r2SCAN+rVV10 run on β-Si3N4(0001) with 6.0 NH2/nm² and 6.0 NH/nm², band of the N-H stretch of hydrogen-bonded NH bonded to Hf and Si (one mode per cell) at the reacting site after the step N-H* + Hf(MeCp)2Me(OMe) → N-Hf(MeCp)2(OMe)* + CH4, cell area 1.5 nm² (remark: such values missed their lab check in r2SCAN+rVV10; the product may have lower forms; rough for a hydrogen-bonded group) finished: anharmonic wavenumber estimated from a Morse potential = 3134 cm⁻¹
r2SCAN+rVV10 run on amorphous SiO2 slab bearing 4.1 OH per square nanometer of surface, band of the O-H stretch of hydrogen-bonded OH bonded to Si (mixed with the C-H stretch of CH3 bonded to N; the 3rd highest in wavenumber of 3 such; one mode per cell) at the reacting site before the step O-H* + O-SiMe2(NMe2)* → (O)2SiMe2* + HNMe2 (earlier: SiMe2(NMe2)2 binds at O-H and loses NMe2 as HNMe2), cell area 1.5 nm² (remark: such values missed their lab check in r2SCAN+rVV10; one small patch, and a learned potential made the glass; rough for a hydrogen-bonded group) finished: anharmonic wavenumber estimated from a Morse potential = 2728 cm⁻¹
r2SCAN+rVV10 run on hydroxylated α-Al2O3(0001), with 15.3 bridging OH per nm², band of the O-H stretch of hydrogen-bonded OH bonded to two Al (the 2nd highest in wavenumber of 3 such; 3 modes per cell) at the reacting site after the step O-H* + MoF6 → O-MoF5* + HF, 1.4 nm² cell (remark: such values missed their lab check in r2SCAN+rVV10; the product may have lower forms; rough for a hydrogen-bonded group) finished: anharmonic wavenumber estimated from a Morse potential = 3570 cm⁻¹